Computed values

At the HSE level, Mg$_{5}$Rh$_{6}$Sn in C2/m shows a near-Fermi-level density of states (DOS, window half-width ≈ 0.4 eV) of 0.312 states/eV per atom.
At the HSE level, substitutional tin on the aluminum site (site 3 of 4) in Ti$_{3}$Al$_{7}$ in P$\bar{1}$ (1-in-21 replacement) shows a near-Fermi-level density of states (DOS, window half-width ≈ 0.4 eV) of 0.353 states/eV per atom.
According to GGA-PBEsol, RhNiCu$_{6}$ in P4/mmm has a near-Fermi-level density of states (DOS, window half-width ≈ 0.4 eV) of 0.799 states/eV per atom.
According to HSE, neutral antisite zirconium on the tungsten sublattice in ZrV$_{4}$W in F$\bar{4}$3m (calculated in a cell of 24 atoms) has a near-Fermi-level density of states (DOS, window half-width ≈ 0.4 eV) of 0.995 states/eV per atom.
According to HSE, substitutional cadmium on the rhodium site in L10 VRh (1-in-16 replacement) has a near-Fermi-level density of states (DOS, window half-width ≈ 0.4 eV) of 0.628 states/eV per atom.
At the HSE level, substitutional tin on the indium site in Pt$_{7}$In in Fm$\bar{3}$m (1-in-4 replacement) shows a near-Fermi-level density of states (DOS, window half-width ≈ 0.4 eV) of 0.796 states/eV per atom.
According to TASK, HfPd2In in P4/mmm (under +1.6% of biaxial strain in the (001) plane (on the ordered crystal's own axes)) has a near-Fermi-level density of states (DOS, window half-width ≈ 0.4 eV) of 0.439 states/eV per atom.
At the r2SCAN+SOC level, the neutral germanium vacancy (4-fold site) in Ba$_{2}$Zn$_{4}$InGe$_{3}$ in P$\bar{4}$m2 (calculated in a cell of 30 atoms) shows a near-Fermi-level density of states (DOS, window half-width ≈ 0.4 eV) of 0.295 states/eV per atom.
At the HSE level, a neutral Cr vacancy in YMnCrSi2 in I-4m2 (25-atom cell) shows a near-Fermi-level density of states (DOS, window half-width ≈ 0.4 eV) of 0.267 states/eV per atom, a spin polarisation in the vicinity of the Fermi level of 0.01 %, a total magnetic moment per cell of 4.433 μB and a maximum local spin moment of 3.898 μB.
According to r²SCAN, a neutral O interstitial in YSc2O4 in Cmcm (42-atom cell) has a near-Fermi-level density of states (DOS, window half-width ≈ 0.4 eV) of 0.133 states/eV per atom.
According to GGA-PBEsol, a neutral carbon interstitial in V$_{3}$C in Pmmn (calculated in a cell of 32 atoms) has a near-Fermi-level density of states (DOS, window half-width ≈ 0.4 eV) of 0.622 states/eV per atom.
At the HSE level, CrMoRu$_{6}$ in P$\bar{6}$m2 shows a near-Fermi-level density of states (DOS, window half-width ≈ 0.4 eV) of 0.809 states/eV per atom, a maximum zone-centre phonon frequency ω$_{max}$ of the modelled cell of 249.8 cm⁻¹ and a ΔE$_{mix}$ vs. P63/mmc CrRu$_{3}$ and P63/mmc MoRu$_{3}$ of 20.06 meV atom⁻¹.
At the r2SCAN+SOC level, substitutional niobium on the scandium site in CaScPt$_{2}$Ga$_{2}$ in P$\bar{3}$m1 (1-in-6 replacement) shows a near-Fermi-level density of states (DOS, window half-width ≈ 0.4 eV) of 0.524 states/eV per atom.
At the r²SCAN level, neutral antisite iron on the cobalt sublattice (site 2 of 2) in Fe$_{4}$CoPdNi$_{2}$ in Pm (calculated in a cell of 48 atoms) shows a near-Fermi-level density of states (DOS, window half-width ≈ 0.4 eV) of 0.618 states/eV per atom, a spin polarisation in the vicinity of the Fermi level of -57.06 %, a total magnetic moment per cell of 94.12 μB and a maximum local spin moment of 3.188 μB.
According to HSE, TaIr$_{2}$Co in Ama2 has a near-Fermi-level density of states (DOS, window half-width ≈ 0.4 eV) of 0.377 states/eV per atom.
At the GGA-PBEsol level, substitutional sodium on the tantalum site in C15 TaCr$_{2}$ (1-in-8 replacement) shows a near-Fermi-level density of states (DOS, window half-width ≈ 0.4 eV) of 0.808 states/eV per atom.